Calculated properties

| Crystal | Case | Theory | Remark | Result |
|---|---|---|---|---|
| gas-phase ligand-exchange reaction PtCl2(CO)2 + AlI3 → PtClI(CO)2 + AlClI2 | - | ωB97M-V//ωB97X-D3(BJ) | - | Eckart tunnelling factor κ at 100 °C for the highest TS 1; Eckart tunnelling factor κ at 200 °C for the highest TS 1; Eckart tunnelling factor κ at 300 °C for the highest TS 1; Eckart tunnelling factor κ at 400 °C for the highest TS 1 |
| the gas-phase silylation Ti(CH3)Cl3 + Si2H6 → Ti(SiH3)Cl3 + SiH3CH3 | - | ωB97M-V//ωB97X-D3(BJ) | - | Eckart tunnelling factor κ at 100 °C for the highest TS 1.1; Eckart tunnelling factor κ at 200 °C for the highest TS 1.1; Eckart tunnelling factor κ at 300 °C for the highest TS 1; Eckart tunnelling factor κ at 400 °C for the highest TS 1 |
| gas-phase protolysis Ru(C2H5)Cp(CO)2 + CH3CH(CH3)OH → Ru(CH3CH(CH3)O)Cp(CO)2 + C2H6 | - | ωB97M-V//ωB97X-D3(BJ) | - | Eckart tunnelling factor κ at 100 °C for the highest TS 2; Eckart tunnelling factor κ at 200 °C for the highest TS 1.5; Eckart tunnelling factor κ at 300 °C for the highest TS 1.3; Eckart tunnelling factor κ at 400 °C for the highest TS 1.2 |
| vapor-phase abstraction reaction of VOCl$_3$ with hydrogen atoms producing VOCl$_2$ and HCl | - | ωB97M-V//ωB97X-D3(BJ) | - | Eckart tunnelling factor κ at 100 °C for the highest TS 2.5; Eckart tunnelling factor κ at 200 °C for the highest TS 1.7; Eckart tunnelling factor κ at 300 °C for the highest TS 1.5; Eckart tunnelling factor κ at 400 °C for the highest TS 1.3 |
| gas-phase ligand exchange Pt(CH3)2(cod) + BH3 → PtH(CH3)(cod) + BH2CH3 | cod: 1,5-cyclooctadiene | ωB97M-V//ωB97X-D3(BJ) | - | Eckart tunnelling factor κ at 100 °C for the highest TS 1; Eckart tunnelling factor κ at 200 °C for the highest TS 1; Eckart tunnelling factor κ at 300 °C for the highest TS 1; Eckart tunnelling factor κ at 400 °C for the highest TS 1 |
| gas-phase addition reaction of WO$_2$Cl$_2$ with CH$_4$ giving W(CH$_3$O)(OH)Cl$_2$ | - | ωB97M-V//ωB97X-D3(BJ) | - | κ$_{Eckart}$ (singlet path, highest TS, 100 °C) 1.4; κ$_{Eckart}$ (singlet path, highest TS, 200 °C) 1.2; κ$_{Eckart}$ (singlet path, highest TS, 300 °C) 1.1; κ$_{Eckart}$ (singlet path, highest TS, 400 °C) 1.1 |
| protolysis reaction TiBr$_4$(g) + (CH$_3$)$_3$CNH$_2$(g) → Ti((CH$_3$)$_3$CNH)Br$_3$(g) + HBr(g) | - | ωB97M-V//ωB97X-D3(BJ) | - | Eckart tunnelling factor κ at 100 °C for the highest TS 1.6; Eckart tunnelling factor κ at 200 °C for the highest TS 1.3; Eckart tunnelling factor κ at 300 °C for the highest TS 1.2; Eckart tunnelling factor κ at 400 °C for the highest TS 1.2 |
| gas-phase insertion SiH(N(CH3)2)3 + SiH2 → CH3N(CH3)Si(N(CH3)2)(SiH3)N(CH3)CH3 | - | ωB97M-V//ωB97X-D3(BJ) | - | Eckart tunnelling factor κ at 100 °C for the highest TS 1; Eckart tunnelling factor κ at 200 °C for the highest TS 1; Eckart tunnelling factor κ at 300 °C for the highest TS 1; Eckart tunnelling factor κ at 400 °C for the highest TS 1 |
| ligand-exchange reaction SiCl(CH$_3$)$_3$(g) + SiH$_3$N(CH$_3$)$_2$(g) → SiCl(CH$_3$)$_2$(N(CH$_3$)$_2$)(g) + SiH$_3$CH$_3$(g) | - | ωB97M-V//ωB97X-D3(BJ) | - | Eckart tunnelling factor κ at 100 °C for the highest TS 1; Eckart tunnelling factor κ at 200 °C for the highest TS 1; Eckart tunnelling factor κ at 300 °C for the highest TS 1; Eckart tunnelling factor κ at 400 °C for the highest TS 1 |
| gas-phase abstraction Pt(MeCp)(CH3)3 + CH3 → Pt(MeCp)(CH2)(CH3)2 + CH4 | - | ωB97M-V//ωB97X-D3(BJ) | - | Eckart tunnelling factor κ at 100 °C for the highest TS 12; Eckart tunnelling factor κ at 200 °C for the highest TS 4.2; Eckart tunnelling factor κ at 300 °C for the highest TS 2.6; Eckart tunnelling factor κ at 400 °C for the highest TS 2 |
| gas-phase reaction HCl + Si(NH2)3 → H + SiCl(NH2)3 | second reactant: a molecular model of a K centre, which is a threefold Si with an unpaired electron; surface modeled: silicon nitride | ωB97M-V//ωB97X-D3(BJ) | - | Eckart tunnelling factor κ at 100 °C for the highest TS 1.1; Eckart tunnelling factor κ at 200 °C for the highest TS 1.1; Eckart tunnelling factor κ at 300 °C for the highest TS 1; Eckart tunnelling factor κ at 400 °C for the highest TS 1 |
| the gas-phase ligand exchange Ir(MeCp)(chd) + Al(CH3)3 → Ir(CH3)(chd) + Al(MeCp)(CH3)2 | chd: 1,3-cyclohexadiene | ωB97M-V//ωB97X-D3(BJ) | - | Eckart tunnelling factor κ at 100 °C for the highest TS 1; Eckart tunnelling factor κ at 200 °C for the highest TS 1; Eckart tunnelling factor κ at 300 °C for the highest TS 1; Eckart tunnelling factor κ at 400 °C for the highest TS 1 |
| the gas-phase ligand exchange Ru(C2H5)Cp(CO)2 + Si2H6 → RuHCp(CO)2 + CH3CH2SiH2SiH3 | - | ωB97M-V//ωB97X-D3(BJ) | - | Eckart tunnelling factor κ at 100 °C for the highest TS 1; Eckart tunnelling factor κ at 200 °C for the highest TS 1; Eckart tunnelling factor κ at 300 °C for the highest TS 1; Eckart tunnelling factor κ at 400 °C for the highest TS 1 |
| the gas-phase reaction Si(CH3)2(N(CH3)2)2 + Si(OH)(CH3)(OSiH3)2 → Si(CH3)(OSiH3)2(OSi(CH3)2(N(CH3)2)) + HN(CH3)2 | second reactant: a molecular model of a silanol beside a methyl; surface modeled: a low-k organosilicate | ωB97M-V//ωB97X-D3(BJ) | - | Eckart tunnelling factor κ at 100 °C for the highest TS 1; Eckart tunnelling factor κ at 200 °C for the highest TS 1; Eckart tunnelling factor κ at 300 °C for the highest TS 1; Eckart tunnelling factor κ at 400 °C for the highest TS 1 |
| gas-phase reaction HfCpCl3 + Si(OCH3)(OSiH3)3 → Hf(CH3O)CpCl2 + SiCl(OSiH3)3 | second reactant: a molecular model of a methoxy group; surface modeled: silica | ωB97M-V//ωB97X-D3(BJ) | another of the model's groups binds in the highest saddle, which may lie too low | Eckart tunnelling factor κ at 100 °C for the highest TS 0.72; Eckart tunnelling factor κ at 200 °C for the highest TS 0.75; Eckart tunnelling factor κ at 300 °C for the highest TS 0.78; Eckart tunnelling factor κ at 400 °C for the highest TS 0.80 |
| the gas-phase reaction HfCpCl3 + Si(OOH)(OSiH3)3 → Hf(OOSi(OSiH3)3)CpCl2 + HCl | second reactant: a molecular model of a hydroperoxide; surface modeled: silica | ωB97M-V//ωB97X-D3(BJ) | another of the model's groups binds in the highest saddle, which may lie too low | Eckart tunnelling factor κ at 100 °C for the highest TS 1; Eckart tunnelling factor κ at 200 °C for the highest TS 1; Eckart tunnelling factor κ at 300 °C for the highest TS 1; Eckart tunnelling factor κ at 400 °C for the highest TS 1 |
| gas-phase oxidative addition of H$_2$O to MoCl$_4$ to form MoH(OH)Cl$_4$ | - | ωB97M-V//ωB97X-D3(BJ) | - | κ$_{Eckart}$ (singlet path, highest TS, 100 °C) 2.6; κ$_{Eckart}$ (singlet path, highest TS, 200 °C) 1.8; κ$_{Eckart}$ (singlet path, highest TS, 300 °C) 1.5; κ$_{Eckart}$ (singlet path, highest TS, 400 °C) 1.3 |
| gas-phase reaction CoCp(CO) + Si(OH)(OSiH3)3 → CoH(OSi(OSiH3)3)Cp(CO) | second reactant: a molecular model of a lone silanol; surface modeled: silica | ωB97M-V//ωB97X-D3(BJ) | - | κ$_{Eckart}$ (singlet path, highest TS, 100 °C) 3.2; κ$_{Eckart}$ (singlet path, highest TS, 200 °C) 2; κ$_{Eckart}$ (singlet path, highest TS, 300 °C) 1.6; κ$_{Eckart}$ (singlet path, highest TS, 400 °C) 1.4 |
| gas-phase proton-transfer reaction TaCl$_5$ + H$_2$O$_2$ → Ta(OOH)Cl$_4$ + HCl | - | ωB97M-V//ωB97X-D3(BJ) | - | Eckart tunnelling factor κ at 100 °C for the highest TS 1.2; Eckart tunnelling factor κ at 200 °C for the highest TS 1.1; Eckart tunnelling factor κ at 300 °C for the highest TS 1.1; Eckart tunnelling factor κ at 400 °C for the highest TS 1.1 |
| gas-phase reaction C6H5NH2 + cyclo[OSiH2OSiH2] → C6H5NHSiH2OSiH2OH | second reactant: a molecular model of a siloxane ring of two Si; surface modeled: silica | ωB97M-V//ωB97X-D3(BJ) | - | Eckart tunnelling factor κ at 100 °C for the highest TS 1; Eckart tunnelling factor κ at 200 °C for the highest TS 1; Eckart tunnelling factor κ at 300 °C for the highest TS 1; Eckart tunnelling factor κ at 400 °C for the highest TS 1 |
| gas-phase reaction MoO2Br2 + Si(CH3)(OSiH3)3 → MoO(OSi(OSiH3)3)(CH3)Br2 | second reactant: a molecular model of a methyl; surface modeled: a low-k organosilicate | ωB97M-V//ωB97X-D3(BJ) (ωB97X-V for some structures) | another of the model's groups binds in the highest saddle, which may lie too low | Eckart tunnelling factor κ at 100 °C for the highest TS 1; Eckart tunnelling factor κ at 200 °C for the highest TS 1; Eckart tunnelling factor κ at 300 °C for the highest TS 1; Eckart tunnelling factor κ at 400 °C for the highest TS 1 |
| gas-phase reaction Al(CH3CH(CH3)O)(CH3)2 + Si(NH2)4 → Al(CH3CH(CH3)O)(CH3)(NH2) + Si(CH3)(NH2)3 | second reactant: a molecular model of an amino group; surface modeled: silicon nitride | ωB97M-V//ωB97X-D3(BJ) | another of the model's groups binds in the highest saddle, which may lie too low | Eckart tunnelling factor κ at 100 °C for the highest TS 1; Eckart tunnelling factor κ at 200 °C for the highest TS 1; Eckart tunnelling factor κ at 300 °C for the highest TS 1; Eckart tunnelling factor κ at 400 °C for the highest TS 1 |
| gas-phase proton-transfer reaction SiH$_2$Cl$_2$ + (CH$_3$)$_3$CNH$_2$ → SiHCl$_2$NHC(CH$_3$)$_3$ + H$_2$ | - | ωB97M-V//ωB97X-D3(BJ) | - | Eckart tunnelling factor κ at 100 °C for the highest TS 7.3; Eckart tunnelling factor κ at 200 °C for the highest TS 2.9; Eckart tunnelling factor κ at 300 °C for the highest TS 2; Eckart tunnelling factor κ at 400 °C for the highest TS 1.6 |
| gas-phase reaction Al(CH3CH(CH3)O)(CH3)2 + Si(NH2)(OSiH3)3 → Al(CH3)2(NH2) + Si(OSiH3)3(OCH(CH3)2) | second reactant: a molecular model of an amino group on oxide; surface modeled: silicon oxynitride | ωB97M-V//ωB97X-D3(BJ) | - | Eckart tunnelling factor κ at 100 °C for the highest TS 1; Eckart tunnelling factor κ at 200 °C for the highest TS 1; Eckart tunnelling factor κ at 300 °C for the highest TS 1; Eckart tunnelling factor κ at 400 °C for the highest TS 1 |